First-principles data

With optB88-vdW, we obtain for a neutral aluminum vacancy (VAl) (next to 4 P) in Al₄NP₃ [Amm2] (32-atom host supercell, chemical potentials taken from the elemental phases) (remark: doubtful: it includes the strain energy of another functional's geometry) a defect formation enthalpy ΔHf of 3.8 eV. Calculations on a neutral Al vacancy (site 1 of 2) in HgAl2S4 [I-4] (35-atom cell, from the pure elements) with r2SCAN yield a defect formation enthalpy ΔHf of 7.2 eV. With optB88-vdW, we obtain for a neutral Hf vacancy (12-fold site) in HfZrS3Te [P2/m] (24-atom cell, from the pure elements) (remark: doubtful: it includes the strain energy of another functional's geometry) a defect formation enthalpy ΔHf of 5.3 eV. Calculations on neutral interstitial molybdenum (Moᵢ) in MoAcGeO₆ [P312] (27-atom host supercell, chemical potentials taken from the elemental phases) with PBEsol yield a defect formation enthalpy ΔHf of 3.3 eV. Calculations on a neutral hafnium vacancy (VHf) in Ti₃ZrHfN₅ [R3m] (40-atom host supercell, chemical potentials taken from the elemental phases) with PBEsol yield a defect formation enthalpy ΔHf of 2.9 eV. With PBEsol, we obtain for a neutral aluminum vacancy (VAl) in AlGaAs₂ [Cm] (40-atom host supercell, chemical potentials taken from the elemental phases) a defect formation enthalpy ΔHf of 1.6 eV. Calculations on a neutral selenium vacancy (VSe) in Al₂BaSe₂Te₂ [Cccm] (28-atom host supercell, chemical potentials taken from the elemental phases) with LDA (remark: doubtful: it includes the strain energy of another functional's geometry) yield a defect formation enthalpy ΔHf of 3.2 eV. Calculations on a neutral Cu vacancy in AgCu2Cl4 [P-42m] (28-atom cell, from the pure elements) with HSE06 (remark: doubtful: it includes the strain energy of another functional's geometry) yield a defect formation enthalpy ΔHf of 1.0 eV. With PET-OMat-S (machine-learned potential), we obtain for a neutral gallium vacancy (VGa) (site 2 of 4) in Ga₄InP₅ [R3m] (30-atom host supercell, chemical potentials taken from the elemental phases) a defect formation enthalpy ΔHf of 4.2 eV. With PBEsol, we obtain for a neutral Au-on-Te antisite in CsAuTeSe2 [C2/c] (30-atom cell, from the pure elements) a defect formation enthalpy ΔHf of 0.6 eV. With HSE06, we obtain for a neutral aluminum vacancy (VAl) (site 1 of 3) in Al₇GaAs₄Sb₄ [R3] (32-atom host supercell, chemical potentials taken from the elemental phases) (remark: doubtful: it includes the strain energy of another functional's geometry) a defect formation enthalpy ΔHf of 2.6 eV. Calculations on a neutral strontium vacancy (VSr) in BiAuSr₂ [P4/mmm] (32-atom host supercell, chemical potentials taken from the elemental phases) with HSE06 (remark: doubtful: it includes the strain energy of another functional's geometry) yield a defect formation enthalpy ΔHf of 2.4 eV.